First-principles data

compound, symmetry, theory, result
Bi1 Te2, "P3̄m1, #164", DFT-PBEsol, volume 32.5 Å3/atom
Au3 Cs2 P2 Rb1, "R3̄m, #166", r2SCAN+rVV10, enthalpy of formation -0.56 eV atom⁻¹
Al1 Cu2 Ga1 Se4, "I4̄, #82", DFT-r2SCAN, "m*_DOS,e 0.13 m_0; electron effective mass in the lightest direction 0.13 m_0; effective electron mass mn* in the direction of largest mass 0.14 m_0; CB to CB+1 separation ΔE at the CBM k-point 1.16 eV; hole DOS mass 0.91 m_0; mh* along the lightest direction 0.62 m_0"
As2 Ba1 Pb2 Sb2, "R3̄m, #166", DFT-r2SCAN, enthalpy of formation -0.51 eV atom⁻¹
Ga1 H2 K1, "Cmcm, #63", DFT-HSE06, calculated smallest direct gap 1.80 eV
O4 P1 Sb1, "P2₁/m, #11", DFT-r2SCAN, magnetic moment per atom 0.00 μB per atom
Y2Au2In, P4/mbm, DFT-r2SCAN, enthalpy of formation -0.91 eV atom⁻¹
Ga1 Ni1 Ta4, "P4/mcc, #124", DFT-r2SCAN, "current spin polarization (I_maj − I_min)/(I_maj + I_min) 0.0 %; ωp,min over all directions 2.11 eV; maximum directional plasma frequency ωp,max 3.04 eV; ρ × λ 25.2 10⁻¹⁶ Ω m²; resistivity–mean free path product along the most favorable axis 17.7 10⁻¹⁶ Ω m²; ρλ figure of merit along the least favorable axis 31.9 10⁻¹⁶ Ω m²"
Cs1 K2 P11, "C2, #5", r2SCAN+rVV10, magnetic moment per atom 0.00 μB per atom
Ni1 Si1 Y1, "P6̄m2, #187", "r2SCAN, harmonic", "lowest zone-center optical phonon frequency from r2SCAN (imaginary modes shown as negative) 131 cm⁻¹; highest Γ-point phonon frequency without LO-TO splitting (r2SCAN) 366 cm⁻¹; r2SCAN frequency of the softest cell-doubling mode (imaginary shown as negative) 84 cm⁻¹; largest imaginary phonon frequency (r2SCAN, given as negative, 0 if none) 0 cm⁻¹; highest phonon frequency calculated with r2SCAN 368 cm⁻¹; mean vibrational frequency from the r²SCAN functional 190 cm⁻¹"
Bi1 I4 O12 Tl1, "P2₁2₁2, #18", r2SCAN+rVV10, calculated E_gap 2.42 eV
SrCaZr2O6, P21/m, GW (G0W0@r2SCAN), calculated E_gap 6.03 eV